r2SCAN-L predicts that neutral carbon at an interstitial site in Ta2YN4 (Cmcm, #63) (42-atom cell, from the pure elements) (remark: doubtful: it includes the strain energy of another functional's geometry) has an energy of formation of 2.7 eV.
r2SCAN predicts that a neutral titanium-site vacancy in TiSi4C5 (I-4, #82) (40-atom cell, from the pure elements) has an energy of formation of 7.0 eV.
vdW-DF-cx predicts that a neutral silicon antisite on the copper site in Cu2BaSi (R-3m, #166) (32-atom cell, from the pure elements) (remark: doubtful: it includes the strain energy of another functional's geometry) has an energy of formation of -0.1 eV.
r2SCAN+SOC predicts that a neutral hafnium-site vacancy in NbHf4N5 (I4/m, #87) (30-atom cell, from the pure elements) (remark: doubtful: it includes the strain energy of another functional's geometry) has an energy of formation of 1.7 eV.
MACE-MPA-0 (machine-learned potential) predicts that a neutral zirconium antisite on the zinc site in ZnCo2Zr (P4/mmm, #123) (32-atom cell, from the pure elements) has an energy of formation of -0.1 eV.
SevenNet-0 (machine-learned potential) gives a neutral zirconium-site vacancy in PdZrSi (Pnma, #62) (24-atom cell, from the pure elements) an energy of formation of 3.0 eV.
r2SCAN+rVV10 gives a neutral sulfur antisite on the tin site in SnCdS2 (P4/mmm, #123) (32-atom cell, from the pure elements) an energy of formation of 2.0 eV.
optPBE-vdW predicts that a neutral Cr-on-Ta antisite (site 1 of 2) in Ti2CrTa3C6 (C2/m) (24-atom cell, from the pure elements) (remark: doubtful: it includes the strain energy of another functional's geometry) has an energy of formation of 1.6 eV.